First-principles data

[r2SCAN] AlRh [Cmmm, No. 65]: resistivity at 300 K = 4 μΩ cm
[PBEsol] copper diselenide [P63/mmc, No. 194]: resistivity at 300 K = 35 μΩ cm
[PBEsol] MgLuNi2P2 [P-3m1]: resistivity at 300 K = 19 μΩ cm
[PBEsol] CaPt3B [P-6m2]: resistivity at 300 K = 8 μΩ cm
[PBEsol] Ni4InAl3 [P4/mmm, No. 123]: resistivity at 300 K = 8 μΩ cm
[r2SCAN] Au2AgCu [P4/mmm, No. 123]: resistivity at 300 K = 3 μΩ cm
[PBEsol] Ru2Pt [Immm, No. 71]: resistivity at 300 K = 9 μΩ cm
[r2SCAN] W3Mo3SnGe [R3], on the lattice of Nb3Mo3SnGe: resistivity at 300 K = 23 μΩ cm
[PBEsol] V2RhC [R3m, No. 160]: resistivity at 300 K = 24 μΩ cm
[r2SCAN] SrMgAu2Ge2 [P-3m1, No. 164]: resistivity at 300 K = 43 μΩ cm
[r2SCAN] IrPt3 [P4/mmm, No. 123]: resistivity at 300 K = 13 μΩ cm
[r2SCAN] Ti2Te [I4/mmm]: resistivity at 300 K = 21 μΩ cm